First-principles data

Q: What does r²SCAN+D3(BJ) give for C2H6Hg (P21/c) (+2.25% shear strain between [001] and [010])?
A: The m$_{e}$* is 0.78 m₀.

Task: estimate the r2SCAN meta-GGA result for Mn$_{2}$Ni$_{3}$ (R$\bar{3}$m, #166) (-3.6% biaxial strain in the (10-10) plane) (remark: doubtful).
Answer: magnetic moment 1.03 μB/atom

Task: estimate the DFT (PBEsol) result for Pt$_{4}$Si (P4/nmm, #129).
Answer: calculated energy band gap 0.00 eV

Q: What does SevenNet-0 (machine-learned potential) give for ordered Mg$_{0.4}$Cd$_{0.2}$Zn$_{0.4}$Se (I$\bar{4}$m2, #119) (on the lattice of Mg2CdZn2S5)?
A: The K$_{0}$ is 92 GPa.

Q: What does DFT (PBEsol) give for ZnBr$_{2}$ (I$\bar{4}$2d, #122)?
A: The calculated energy band gap is 3.21 eV.

Q: What does r²SCAN+D3(BJ) give for SeTe (C2/m, #12) (+2% biaxial strain in the (001) plane)?
A: The maximum first-shell bond length around tellurium is 3.041 Å and the lattice strain Δd/d$_{0}$ of the (001) planes is -3.113 %.

Task: estimate the HSE06 hybrid DFT result for Ba3W2O9 (R-3m).
Answer: unit cell dimension a 5.733 Å, c lattice constant 20.95 Å, calculated density 7.719 g/cm3, mean nearest-neighbour distance 2.090 Å, min. Ba–1NN distance 2.783 Å and maximum first-shell bond length around barium 3.034 Å

Q: What does DFT (PBEsol) give for ordered GaSi$_{0.5}$Ge$_{0.5}$O$_{3}$ (P31m, #157) (at 9 GPa)?
A: The m$_{e}$* is 0.36 m₀.

Q: What does DFT (PBEsol) give for TiZrCN (P4/mmm, #123)?
A: The lowest zone-center optical phonon frequency (negative if imaginary) is 249.4 cm-1.

Task: estimate the DFT (PBEsol) result for ordered Cd$_{0.125}$Mg$_{0.875}$S$_{0.75}$Se$_{0.25}$ (P3m1, #156).
Answer: atomic volume 23.7 Å3/atom

Q: What does vdW-DF-cx give for TiIr5 (F-43m) (remark: doubtful: it includes the strain energy of another functional's geometry)?
A: The formation enthalpy is 0.15 eV/atom.

Q: What does MS0 give for Cr$_{2}$Pt$_{3}$ (I4/mmm, #139) (remark: doubtful)?
A: The formation enthalpy is -0.26 eV/atom.